PBEsol ΔSCF on r2SCAN+rVV10 geometries run on clean MgO(100), surface Mg atom (bonded to 5 O, and to C of the adsorbate; 0.2 Å above the adsorbate-free surface's top heavy atom) beside intact adsorbed hexafluorobutadiene, adsorbed at an areal density of 0.71/nm² (remark: its lab check passed, but had no case like this; at best metastable, as a reacted form is lower) finished: Mg 2p3/2 binding energy shift relative to the substrate peak = 0.70 eV